Calculated properties

transition-state theory on r2SCAN+rVV10 with PBEsol's prefactor gives a single Os adatom on Ru(10-10) (remark: this method missed its lab check on barriers; functionals disagree on its spin; the slab's magnetism may be an artefact) a surface-diffusion hop rate per path, second-lowest-barrier direction, 25 °C of 1.4e-11 s⁻¹, a surface-diffusion hop rate per path, second-lowest-barrier direction, 100 °C of 5.8e-07 s⁻¹, a surface-diffusion hop rate per path, second-lowest-barrier direction, 250 °C of 0.11 s⁻¹ and a surface-diffusion hop rate per path, second-lowest-barrier direction, 400 °C of 92 s⁻¹.
transition-state theory on RPBE with r2SCAN+rVV10's prefactor predicts that a lone B ad-atom on Mo(211) (remark: the same calculation in r2SCAN+rVV10 missed its lab check on barriers; the saddle lies beneath the surface; the prefactor is assumed, and may be tenfold off) has a surface-diffusion hop rate per path, second-lowest-barrier direction, 25 °C of 3.4e-16 s⁻¹, a surface-diffusion hop rate per path, second-lowest-barrier direction, 100 °C of 1.7e-10 s⁻¹, a surface-diffusion hop rate per path, second-lowest-barrier direction, 250 °C of 0.00057 s⁻¹ and a surface-diffusion hop rate per path, second-lowest-barrier direction, 400 °C of 2.3 s⁻¹.
transition-state theory on PBEsol with r2SCAN+rVV10's prefactor predicts that a single H adatom on uncoated InAs(110) (remark: the same calculation in r2SCAN+rVV10 missed its lab check on barriers) has a surface-diffusion hop rate per path, second-lowest-barrier direction, 25 °C of 0.0066 s⁻¹, a surface-diffusion hop rate per path, second-lowest-barrier direction, 100 °C of 8.2 s⁻¹, a surface-diffusion hop rate per path, second-lowest-barrier direction, 250 °C of 30000 s⁻¹ and a surface-diffusion hop rate per path, second-lowest-barrier direction, 400 °C of 3e+06 s⁻¹.
transition-state theory on rev-vdW-DF2 with r2SCAN+rVV10's prefactor gives an isolated Cl adatom on clean wurtzite ZnO(10-10) (remark: the same calculation in r2SCAN+rVV10 missed its lab check on barriers) a surface-diffusion hop rate per path, second-lowest-barrier direction, 25 °C of 3.3e-06 s⁻¹, a surface-diffusion hop rate per path, second-lowest-barrier direction, 100 °C of 0.018 s⁻¹, a surface-diffusion hop rate per path, second-lowest-barrier direction, 250 °C of 330 s⁻¹ and a surface-diffusion hop rate per path, second-lowest-barrier direction, 400 °C of 76000 s⁻¹.
transition-state theory on rev-vdW-DF2 with r2SCAN+rVV10's prefactor gives a single Os atom adsorbed on clean orthorhombic NiSi(010) (Pnma axes, b shortest) (remark: the same calculation in r2SCAN+rVV10 missed its lab check on barriers; probably depends on the cell's size; the thin slab distorts; the surface is metastable, as it has a lower form) a surface-diffusion hop rate per path, second-lowest-barrier direction, 25 °C of 5.8e-28 s⁻¹, a surface-diffusion hop rate per path, second-lowest-barrier direction, 100 °C of 6.1e-20 s⁻¹, a surface-diffusion hop rate per path, second-lowest-barrier direction, 250 °C of 8.6e-11 s⁻¹ and a surface-diffusion hop rate per path, second-lowest-barrier direction, 400 °C of 1e-05 s⁻¹.
transition-state theory on r2SCAN+rVV10 gives a single Si adatom on bare GaAs(110) (remark: this method missed its lab check on barriers; the adatom is metastable, as it's lower once it enters or rearranges the surface) a surface-diffusion hop rate per path, second-lowest-barrier direction, 25 °C of 1.1e-05 s⁻¹, a surface-diffusion hop rate per path, second-lowest-barrier direction, 100 °C of 0.038 s⁻¹, a surface-diffusion hop rate per path, second-lowest-barrier direction, 250 °C of 420 s⁻¹ and a surface-diffusion hop rate per path, second-lowest-barrier direction, 400 °C of 74000 s⁻¹.
transition-state theory on r2SCAN+rVV10 with PBEsol's prefactor gives a lone Zn ad-atom on W(211) (remark: this method missed its lab check on barriers; the program warned about an electronic state; the slab's magnetism may be an artefact) a surface-diffusion hop rate per path, second-lowest-barrier direction, 25 °C of 5.6e-05 s⁻¹, a surface-diffusion hop rate per path, second-lowest-barrier direction, 100 °C of 0.14 s⁻¹, a surface-diffusion hop rate per path, second-lowest-barrier direction, 250 °C of 1000 s⁻¹ and a surface-diffusion hop rate per path, second-lowest-barrier direction, 400 °C of 140000 s⁻¹.
transition-state theory on r2SCAN+rVV10 with PBEsol's prefactor predicts that a lone Ti ad-atom on Rh(110) (remark: this method missed its lab check on barriers; the adatom is metastable, as it's lower once it enters or rearranges the surface; the slab's magnetism may be an artefact) has a surface-diffusion hop rate per path, second-lowest-barrier direction, 25 °C of 5.2e-09 s⁻¹, a surface-diffusion hop rate per path, second-lowest-barrier direction, 100 °C of 6.5e-05 s⁻¹, a surface-diffusion hop rate per path, second-lowest-barrier direction, 250 °C of 3.0 s⁻¹ and a surface-diffusion hop rate per path, second-lowest-barrier direction, 400 °C of 1200 s⁻¹.
transition-state theory on r2SCAN+rVV10 with rev-vdW-DF2's prefactor predicts that a single Na adatom on uncoated RuAl(110) (remark: this method missed its lab check on barriers; the program warned about an electronic state; the slab's magnetism may be an artefact; only a scale, as the barrier is under 3 kT) has a surface-diffusion hop rate per path, second-lowest-barrier direction, 250 °C of 1e+11 s⁻¹ and a surface-diffusion hop rate per path, second-lowest-barrier direction, 400 °C of 1.9e+11 s⁻¹.
transition-state theory on r2SCAN+rVV10 gives a single Mn atom adsorbed on Cu(110) at a biaxial strain of −3% (remark: not checked against measurements) a surface-diffusion hop rate per path, second-lowest-barrier direction, 25 °C of 2.1e-05 s⁻¹, a surface-diffusion hop rate per path, second-lowest-barrier direction, 100 °C of 0.063 s⁻¹, a surface-diffusion hop rate per path, second-lowest-barrier direction, 250 °C of 580 s⁻¹ and a surface-diffusion hop rate per path, second-lowest-barrier direction, 400 °C of 90000 s⁻¹.
transition-state theory on r2SCAN+rVV10 gives one Au adatom on bare α-quartz SiO2(0001) with a siloxane-closed (Si–O–Si) termination (remark: this method missed its lab check on barriers; the prefactor is assumed, and may be tenfold off; only a scale, as the barrier is under 3 kT) a surface-diffusion hop rate per path, second-lowest-barrier direction, 100 °C of 1.1e+12 s⁻¹.
transition-state theory on rev-vdW-DF2 with r2SCAN+rVV10's prefactor predicts that a single Nb adatom on uncoated AlN(10-10) (remark: the same calculation in r2SCAN+rVV10 missed its lab check on barriers; assumes that the spin changes freely along the path; functionals disagree on its spin) has a surface-diffusion hop rate per path, second-lowest-barrier direction, 25 °C of 4.5e-33 s⁻¹, a surface-diffusion hop rate per path, second-lowest-barrier direction, 100 °C of 6.4e-24 s⁻¹, a surface-diffusion hop rate per path, second-lowest-barrier direction, 250 °C of 1.8e-13 s⁻¹ and a surface-diffusion hop rate per path, second-lowest-barrier direction, 400 °C of 1.1e-07 s⁻¹.